Calculations on a neutral Cu-on-Lu antisite in LuCuO2 (space group P63/mmc) (32-atom cell, from the pure elements) with DFT (r2SCAN) yield an energy of formation of 8.75 eV.
Calculations on the D024 Pd3Zr (10-11) surface (space group P6_3/mmc, No. 194) (9.7 Å film) with DFT (r2SCAN) yield a specific surface energy of 2.21 J m-2.
Calculations on In3PtY4 (space group P4/mmm, No. 123) with DFT-PBEsol yield an electronic DOS in a window of about ±0.4 eV centered on the Fermi energy of 0.628 states/eV per atom.
Calculations on the NbLi2F6 (11-20) surface (space group P-31m, No. 162) (9.9 Å film) with DFT-PBEsol yield an electronic DOS in a window of about ±0.2 eV centered on the Fermi energy of 1.330 states/eV per atom.
With DFT-PBEsol, we obtain for Mo3YLiO8 (space group P3m1, No. 156) an electronic DOS in a window of about ±0.4 eV centered on the Fermi energy of 0.008 states/eV per atom.
With GW (G0W0 from PBE), we obtain for a La substitutional on Y (La_Y) in thortveitite-type Y2Si2O7 (1 in 6) a computed largest energy gap near the Fermi level of 7.333 eV and a computed energy of the lowest unoccupied state relative to the highest occupied state of 7.333 eV.
Calculations on the Ag2Ba2AsSb (11-20) surface (space group P-6m2, No. 187) (9.4 Å film) with r2SCAN+D3(BJ)-ATM yield a specific surface energy of 0.84 J m-2.
Calculations on a two-dimensional crystal of Hf3S4SeTe (space group Cm, No. 8) (2 layers) with DFT (LDA) (remark: doubtful: the gap is so narrow that the bands may be crossed or inverted) yield a computed electronic band gap of 0.07 eV.
Calculations on a vanadium substitutional on Ti in AlPtCoTi (space group I-4m2, No. 119) (1 in 8) with DFT-PBEsol yield a substitution energy of 1.07 eV.
Calculations on the CaSrGe (100) surface (space group P4/nmm, No. 129) (7.3 Å film) with LAK yield a computed electronic band gap of 0.00 eV.
With HSEsol, we obtain for Ir2Nb2Mg (space group P4/mbm, No. 127) an electronic DOS in a window of about ±0.2 eV centered on the Fermi energy of 0.498 states/eV per atom.
Calculations on the Mn3Cd2O8 (110) surface (space group C2/m, No. 12) (5.0 Å film) with hybrid DFT (HSE06) (remark: not the ground state) yield an ionisation energy of 6.77 eV.
Calculations on a S substitutional on O (S_O) (site 1 of 3) in monoclinic double perovskite HfLa2MgO6 (1 in 24) with DFT-PBEsol (remark: doubtful: two programs disagree under PBEsol) yield a substitution energy of 3.93 eV.
With DFT (r2SCAN), we obtain for La2CoNiO6 (space group R-3) an a of 5.477 Å, a c lattice constant of 13.10 Å, a mass per unit volume of 7.193 g/cm³, an average distance from each atom to its closest neighbor of 2.013 Å and a shortest interatomic distance of 1.896 Å.
With hybrid DFT (HSE06), we obtain for an Al substitutional on Hg (Al_Hg) (next to 4 Te) in ZnHg2STe2 (space group P3m1, No. 156) (1 in 8) a computed energy of the lowest unoccupied state relative to the highest occupied state of 0.000 eV.
Calculations on a Pt substitutional on Au (Pt_Au) (next to 3 Bi, 2 In and 3 Sn) in Bi3Sn2In5Au5 (space group R3m, No. 160) (20% Pt) with DFT-PBEsol yield an electronic DOS in a window of about ±0.4 eV centered on the Fermi energy of 0.407 states/eV per atom.